{"formula": "AlAs", "sg": "I-4m2", "xc": "PBE0@PBE", "calculated band gap [eV]": 2.72, "lab value": "AlAs (F-43m): band gap 2.16 eV (298 K)"}